First-principles data

[RPBE on rescaled r2SCAN geometries] NiAl in Pm-3m, neutral Ni vacancy, removed Ni referred to the pure element (remark: not checked against measurements): defect formation enthalpy ΔH_f = 1.06 eV
[HSE06 (partly with r2SCAN force constants) + T-matrix and Boltzmann transport] C in Fd-3m, La on C's site, charge +1, no free-carrier scattering, 1e20 defects/cm³, 300 K, relaxation-time approximation (remark: the same calculation in r2SCAN missed its lab check on dopants that give free carriers; from a small supercell, whose images affect the defect strongly): phonon frequency at 50% cumulative lattice thermal conductivity = 12 THz, phonon mean-free-path threshold below which 50% of heat conduction occurs = 120 nm
[RPBE] orthorhombic PdSi in Pnma, N substituting for Pd in an off-center position (remark: not checked against measurements): formation energy relative to the most stable N site in the extreme Pd-rich limit, where a native defect has zero formation energy = 0.00 eV, formation energy relative to the most stable N site in the extreme Si-rich limit, where a native defect has zero formation energy = 0.00 eV, formation energy relative to the most stable N site, at the midpoint of the chemical potential range = 0.00 eV
[scalar-relativistic LDA] an isolated pair of neutral Ni and La atoms, lowest electronic state found, relative to the separate atoms (remark: not checked against measurements): interaction potential at an internuclear distance of 0.7 Å = 693.3 eV, interaction potential at an internuclear distance of 0.8 Å = 403.8 eV, interaction potential at an internuclear distance of 0.9 Å = 233.6 eV, interaction potential at an internuclear distance of 1 Å = 135.6 eV, interaction potential at an internuclear distance of 1.1 Å = 79.27 eV, interaction potential at an internuclear distance of 1.2 Å = 46.05 eV